DFT results

NiNb in Pmma, orthorhombic, uniaxial [001] strain of +2.4% by DFT (PBEsol) (remark: doubtful) -> energy relative to the unstrained cell 4.424 meV/atom
IrTa2 in I4/mmm, tetragonal, uniaxial [001] strain of -1% by DFT (PBEsol) -> density of states within about 0.2 eV of the Fermi level 0.964 states/eV per atom, mean Fermi velocity 3.632 10⁵ m/s, energy relative to the unstrained cell 1.387 meV/atom, uniaxial stress, positive in tension -2.319 GPa